Calculated properties

According to r2SCAN+rVV10, the Mg_Ga–Hf_Ga complex at a (10-10)-oriented 180° domain wall in wurtzite-phase GaN (m-plane IDB*, defect in the 0 charge state at (0.333, 0.667, 0) + (-0.333, 0.333, -0.5), nonpolar parent setting, areal density 1/(99 Å²)) has a shortest bond of Mg (at its best place at the wall) of 2.02 Å, a Bader charge of Mg (at its best place at the wall) of 1.69 e, a shortest bond of Hf (at its best place at the wall) of 2.00 Å, a Bader charge of Hf (at its best place at the wall) of 2.34 e, a shortest bond of Mg (in its preferred domain) of 2.02 Å and a Bader charge of Mg (in its preferred domain) of 1.69 e.
At the r2SCAN+rVV10 level, Mg-for-Ga substitution at the (10-10) 180° domain wall of wurtzite-structure GaN (zigzag inversion domain wall IDB*, defect charge -1, one defect in every 99 Å² of wall plane) shows a shortest bond of Mg (at its best place at the wall) of 2.01 Å, a Bader charge of Mg (at its best place at the wall) of 1.69 e, a shortest bond of Mg (in its preferred domain) of 2.03 Å and a Bader charge of Mg (in its preferred domain) of 1.69 e.